At the r²SCAN level, BaLaSn$_2$O$_6$ (space group P4/mmm) shows a mean distance to the nearest neighbour of 2.248 Å, a lattice constant a of 4.179 Å, a lattice constant c of 8.389 Å and a mean distance from the Sn site to its 6 nearest neighbours of 2.097 Å.
According to HSE06+D3, HfS2I2 (space group P-1) (on the lattice of HfSe2I2) has a mean distance to the nearest neighbour of 2.513 Å and a mean distance from the S site to its first shell of neighbours of 2.050 Å.